Computed values

compound	space group	system	method	smallest nearest-neighbour separation between vanadium atoms [Å]	shortest V–Al distance [Å]	smallest nearest-neighbour separation between aluminum atoms [Å]
tetragonal Al₃V	I4/mmm, tetragonal	anti-site disordering, D0₂₂ structure, long-range order parameter S = 0.75, with 1 for perfect order and 0 for a random alloy	GGA-PBEsol	2.44	2.57	2.59